Ti3WAl2 (P4/mmm) was studied in PET-MAD-S 1.6 (machine-learned potential), where its single-crystal elastic constant C44 equals 84.09 GPa, its polycrystalline Poisson's ratio ν (Hill average) equals 0.299, its polycrystalline longitudinal sound velocity equals 5.526 km s⁻¹, its isotropic aggregate V_S equals 2.961 km s⁻¹ and its Debye temperature from elastic constants equals 390.0 K. Hg3ZnTe4 (#121) was studied in PET-MAD-S 1.6 (machine-learned potential), where its single-crystal elastic constant C44 equals 22.36 GPa, its polycrystalline Poisson's ratio ν (Hill average) equals 0.337, its polycrystalline longitudinal sound velocity equals 2.907 km s⁻¹, its isotropic aggregate V_S equals 1.440 km s⁻¹ and its Debye temperature from elastic constants equals 149.2 K. Within PET-OMat-S (machine-learned potential), MgBeHg2Te4 (#121) is found to have a single-crystal elastic constant C44 of 24.09 GPa, a polycrystalline Poisson's ratio ν (Hill average) of 0.308, a polycrystalline longitudinal sound velocity of 3.174 km s⁻¹, an isotropic aggregate V_S of 1.670 km s⁻¹ and a Debye temperature from elastic constants of 174.9 K. Within PET-MAD-S 1.6+D3(BJ) (machine-learned potential), LiLuS2 (I41/amd) is found to have a single-crystal elastic constant C44 of 39.76 GPa, a polycrystalline Poisson's ratio ν (Hill average) of 0.195, a polycrystalline longitudinal sound velocity of 4.770 km s⁻¹, an isotropic aggregate V_S of 2.936 km s⁻¹ and a Debye temperature from elastic constants of 361.8 K. Ca3STe2 (I4/mmm) was studied in PET-MAD-S 1.6 (machine-learned potential), where its single-crystal elastic constant C44 equals 24.37 GPa, its polycrystalline Poisson's ratio ν (Hill average) equals 0.217, its polycrystalline longitudinal sound velocity equals 4.635 km s⁻¹, its isotropic aggregate V_S equals 2.785 km s⁻¹ and its Debye temperature from elastic constants equals 297.0 K. CuAuCdGeTe4 (#82) was studied in PBEsol, where its single-crystal elastic constant C44 equals 24.97 GPa, its polycrystalline Poisson's ratio ν (Hill average) equals 0.347, its polycrystalline longitudinal sound velocity equals 3.373 km s⁻¹, its isotropic aggregate V_S equals 1.633 km s⁻¹ and its Debye temperature from elastic constants equals 177.2 K. Within PBEsol, Ga7PSb6 (#119) is found to have a single-crystal elastic constant C44 of 40.20 GPa, a polycrystalline Poisson's ratio ν (Hill average) of 0.255, a Vickers hardness H_V from an empirical formula of 4.818 GPa, a polycrystalline longitudinal sound velocity of 4.219 km s⁻¹, an isotropic aggregate V_S of 2.420 km s⁻¹ and a Debye temperature from elastic constants of 266.1 K. Within PET-OMAD-S (machine-learned potential), Pb5SSe3Te (#160) is found to have a single-crystal elastic constant C44 of 42.02 GPa, a polycrystalline Poisson's ratio ν (Hill average) of 0.296, a polycrystalline longitudinal sound velocity of 3.061 km s⁻¹, an isotropic aggregate V_S of 1.648 km s⁻¹ and a Debye temperature from elastic constants of 178.7 K. MoRhNi (P63/mmc) was studied in PET-OMat-S (machine-learned potential), where its single-crystal elastic constant C44 equals 26.68 GPa, its polycrystalline Poisson's ratio ν (Hill average) equals 0.425, its polycrystalline longitudinal sound velocity equals 5.248 km s⁻¹, its isotropic aggregate V_S equals 1.899 km s⁻¹ and its Debye temperature from elastic constants equals 269.5 K. Ta4Rh3 (#191) was studied in PET-OMat-S (machine-learned potential), where its single-crystal elastic constant C44 equals 62.81 GPa, its polycrystalline Poisson's ratio ν (Hill average) equals 0.289, its polycrystalline longitudinal sound velocity equals 4.971 km s⁻¹, its isotropic aggregate V_S equals 2.709 km s⁻¹ and its Debye temperature from elastic constants equals 353.5 K. Ca2PtCu3 (#166) was studied in PET-OMat-S (machine-learned potential), where its single-crystal elastic constant C44 equals 31.67 GPa, its polycrystalline Poisson's ratio ν (Hill average) equals 0.347, its polycrystalline longitudinal sound velocity equals 3.974 km s⁻¹, its isotropic aggregate V_S equals 1.924 km s⁻¹ and its Debye temperature from elastic constants equals 247.3 K. Within PBEsol, MgHgSiGeAs4 (#82) is found to have a single-crystal elastic constant C44 of 37.58 GPa, a maximum zone-centre phonon frequency ω_max of the modelled cell of 374.0 cm⁻¹, an excess enthalpy over a mechanical mixture of I-4 MgHgSi2As4 and I-4 MgHgGe2As4 of -0.110 meV per atom, a polycrystalline Poisson's ratio ν (Hill average) of 0.304, a polycrystalline longitudinal sound velocity of 4.288 km s⁻¹ and an isotropic aggregate V_S of 2.274 km s⁻¹.